DFT results

- the gas-phase dissociative ionization e⁻ + InMe(NH2) → InMe + NH2⁺ + 2 e⁻: B2GP-PLYP-D3(BJ)//ωB97X-D3(BJ) (remark: not checked against measurements) thermochemical threshold energy at 0 K 12.66 eV
- ZnO (wurtzite, P6_3mc), -1% biaxially strained (0001) film, concerted polarization flip through the flat-layered hexagonal structure: HSE06 on r²SCAN+rVV10 geometries (remark: not checked against measurements) switching barrier 344.3 meV per formula unit
- Al3Cu2 (P-3m1), interstitial N atom (N_{i}): r2SCAN meta-GGA relaxation volume (180-site supercell) 7.9 Å³, distance from the defect atom to the nearest Al atom 1.88 Å, Bader charge of the N defect atom -2.47 e
- Mg-doped, O-deficient tetragonal HfO2 (P42/nmc) with Mg on 3.12% of cation sites and compensating vacancies on 1.56% of O sites, film constrained in plane to the (111) net of the polar phase, biaxially strained by +3%, own lowest-energy orientation, alloy modeled by one Hf31MgO63 SQS: HSE06 on r²SCAN+rVV10 geometries (remark: not checked against measurements; the tetragonal cell is distorted, and is tetragonal only on average) computed band gap (counting any defect levels) 5.77 eV
- pristine monoclinic ZrO2(-111), C atom (in C9H24HfN3; bonded to 2 H, N and C; one of 3 alike) of the adsorbed product of the step Hf(NEtMe)4 → Hf(NEtMe)3* + NEtMe*, surface concentration Γ = 0.75 nm⁻²: PBEsol ΔSCF on r²SCAN+rVV10 geometries (remark: its lab check passed, but had no case like this; the product may have lower forms) core-level C 1s binding energy (from the vacuum level of the adsorbate-free surface, calibrated to one measured line) 290.74 eV
- lone aluminum adatom on suspended monolayer 1H-WS2 with one oxygen dopant replacing an S atom of the upper face, landing site for approach from below: r²SCAN+rVV10 (remark: this method missed its lab check) height above the sheet's mid-plane -3.36 Å
- single gas-phase pair of neutral Sb and Lu atoms, lowest electronic state found, interaction energy divided by the bare nuclear Coulomb repulsion: scalar-relativistic r²SCAN (remark: not checked against measurements) screening function (0.9 Å apart) 0.00745, screening function (1 Å apart) 0.00527, screening function (1.1 Å apart) 0.00380, screening function (1.2 Å apart) 0.00274, screening function (1.3 Å apart) 0.00197, screening function (1.4 Å apart) 0.00142
- bare α-Al2O3(0001), surface Al atom (bonded to 3 O, and to F of the adsorbate; 0.2 Å above the adsorbate-free surface's top heavy atom) beside intact adsorbed CF3COOH, coverage 0.73 per nm²: r²SCAN+rVV10 (remark: at best metastable, as a reacted form is lower; a bond of the surface opens) shortest bond length Al-O 1.70 Å, longest bond length Al-O 1.71 Å, bond length Al-F (to the adsorbate) 1.90 Å
- AlPt (P213), off-center C on the Pt site: r²SCAN + defect scattering theory (remark: not checked against measurements; only the initial slope, as a whole at.% may add far less) residual resistivity in the dilute limit 159 μΩ cm per at.%
- non-crystalline SiO2 with 4.1 surface OH groups per square nanometer, reaction O-H* + PH3 → O-PH2* + H2, 1.45 nm² supercell: optB88-vdW//r²SCAN+rVV10 (remark: not checked against measurements; one patch of a glass that a learned potential made; the slab has a lower form) reaction energy (from the separated reactants to the adsorbed products) -0.12 eV, reaction energy (from the separated reactants to the separated products) -0.04 eV, desorption energy of the gaseous product 0.08 eV
- gas-phase reaction InH2 → InH + H: CCSD(T)//PBE0-D3(BJ) (remark: not checked against measurements) bond dissociation enthalpy at 298 K 133.7 kJ/mol
- binding of the NO2⁻ anion to [Zn(H2O)6]²⁺ yielding [Zn(NO2)(H2O)4]⁺ + 2 H2O in water, ligand, in any protonation state: nitrite: ωB97M-V/SMD//B3LYP-D4 with 12 explicit outer waters (remark: this method missed its lab check; the method's mean absolute error on like measurements is 1.8 log units) log10 of the binding constant at 25 °C 3.9, standard Gibbs energy of reaction at 25 °C -22.2 kJ/mol
- amorphous oxide with a metal composition of In:Ga:Zn = 1:1:2, O atom (neighbours Ga at 1.83 Å (which has 4 O), Zn at 1.92 Å (4 O), Zn at 1.95 Å (4 O)), defect-free, melt-quenched sample 4, broadened by 1 eV, energy scale aligned to the experimental peak of ZnO: r²SCAN with half a core hole (remark: not checked against measurements; a learned potential made the glass) peak cross-section of the O K-edge absorption (1st of 2 peaks) 1.03 Mb, peak cross-section of the O K-edge absorption (2nd of 2 peaks) 1.01 Mb
- the gas-phase reaction InCl2I → InCl2 + I: r²SCAN-D4//PBE0-D3(BJ) (remark: not checked against measurements) bond dissociation enthalpy at 298 K 246.1 kJ/mol
- reaction Ir(MeCp)(chd)* + O* → Ir(cyclo[C(CH2)CHCHCHCH])(chd)* + OH* on Ir(111) precovered with 7.4 O per nm², 1.61 nm² cell, chd: 1,3-cyclohexadiene: RPBE//rev-vdW-DF2 (remark: the clean surface's cell may differ in width) energy of the transition state less that on the clean surface, both relative to the gas 0.58 eV
- gas-phase formation of SiBr3OCH3 and HBr from SiBr4 and CH3OH by protonolysis: transition-state theory with Eckart tunneling on PW6B95-D3(BJ)//ωB97X-D3(BJ) (remark: the same calculation in ωB97M-V missed its lab check on rates) log10 of the rate constant in cm³ molecule⁻¹ s⁻¹ (100 °C, high-pressure limit) -22.9, log10 of the rate constant in cm³ molecule⁻¹ s⁻¹ (200 °C, high-pressure limit) -21.1, log10 of the rate constant in cm³ molecule⁻¹ s⁻¹ (300 °C, high-pressure limit) -19.8, log10 of the rate constant in cm³ molecule⁻¹ s⁻¹ (400 °C, high-pressure limit) -18.9